KInTe2 (I4/mcm, no. 140)
functional: r²SCAN+rVV10
theoretical density: 5.01 g/cm^3
E_compound − E_competing phases: -93 meV/atom
cohesive energy Ec: 3.03 eV/atom

Hg2CdZnS4 (I-42m, no. 121)
functional: HSE06 with spin-orbit coupling where it matters, averaged at 300 K, over all directions
HSE06 mean hole effective mass mh*: 0.76 m_0

wurtzite GaAs (P63mc, no. 186), (10-10) surface plane
functional: r²SCAN+rVV10
VBM depth below vacuum: 5.09 eV
measured: GaAs (F-43m): ionisation energy 5.5 eV (sum of gap and electron affinity)

Mo24ZnSi7 (Im-3, no. 204)
functional: r2SCAN
shear modulus: 141 GPa
Young modulus: 359 GPa

Ga4GeAs2Se (I-42m, no. 121)
functional: HSE06
theoretical smallest direct band-gap energy Eg,dir: 1.35 eV
bandgap calculated with spin–orbit coupling (SOC): 1.24 eV

ScMg3Au2 (Pmc21), (010) surface
functional: r2SCAN
remark: on (010), with the saddle 0.54 eV below the gas
activation barrier Ea for dissociative adsorption of H2O(g) calculated with the r2SCAN functional: 0.00 eV

InSiS3 (P-31m, no. 162), (0001) surface plane
functional: band alignment in G0W0 (on r²SCAN's bands)
ionisation energy of the most stable surface (G₀W₀): 7.21 eV
EA (G0W0): 4.94 eV

monoclinic HfO2 (P21/c), La on Hf's site
functional: the study of a defect (r²SCAN, against HSE06's band edges, with one trapped carrier's self-interaction removed)
defect formation energy (DFE) with EF at the center of the band gap, under defect-favoring growth conditions: 1.19 eV

Na2Gd2Sb2Se9 (C2/m, no. 12)
functional: r²SCAN+rVV10
atomic volume: 25.9 Å3/atom

Bi2SiO5 (Cmc21)
functional: r²SCAN+rVV10
degree of flatness of the equilibrium particle shape: 1.05
area-averaged γ of the equilibrium crystal shape (ECS): 1.01 J/m^2

Ti6Sn2P (P-62m)
functional: r2SCAN
shear modulus: 57 GPa
Young modulus: 149 GPa

Ba2InRuO6 (P-3m1), (01-11) surface
functional: r2SCAN
surface energy per unit area: 1.05 J/m^2